First-principles data

Calculations on the (11-20) surface of LiMoC2 [R-3m] (4.6 Å thick layer) with DFT (PBEsol) yield a surface energy of 1.77 J/m². Calculations on the (11-20) surface of 15R-ZnS (7.6 Å thick layer) with DFT (PBEsol) yield a surface energy of 0.50 J/m². With MACE-MPA-0 (machine-learned potential), we obtain for the (110) surface of TiNbGe4 [F222] (4.3 Å film) a surface energy of 1.36 J/m². With DFT (PBE), we obtain for the (11-20) surface of NiAgIn3 [P3m1] (9.3 Å film) a surface energy of 0.57 J/m². With DFT (PBE), we obtain for the (100) surface of rutile VO2 (11.5 Å thick layer) a surface energy of 0.45 J/m². With MACE-MPA-0 (machine-learned potential), we obtain for the (010) surface of Hg5SeTe4 [Cm] (6.8 Å film) a surface energy of 0.11 J/m². With MACE-MPA-0 (machine-learned potential), we obtain for the (001) surface of FeSb2 [Pnnm] (7.8 Å thick layer) a surface energy of 0.94 J/m². With PET-MAD-S 1.6 (machine-learned potential), we obtain for the (11-20) surface of Ga2AlSbAs2 [P3m1] (4.1 Å thick layer) a surface energy of 0.54 J/m². Calculations on the (010) surface of LiSbSe2 [P21/m] (8.6 Å film) with rev-vdW-DF2 (remark: doubtful: it includes the strain energy of another functional's geometry) yield a surface energy of 0.29 J/m². Calculations on the (11-20) surface of NaInSe2 [R-3m] (4.0 Å thick layer) with MACE-MPA-0 (machine-learned potential) yield a surface energy of 0.20 J/m². With DFT (PBE), we obtain for the (010) surface of SnGeO4 [Cmmm] (6.6 Å thick layer) a surface energy of 0.78 J/m². Calculations on the (001) surface of FeB-type TiSi [Pnma] (9.9 Å film) with LDA (VWN) (remark: doubtful: it includes the strain energy of another functional's geometry) yield a surface energy of 2.85 J/m².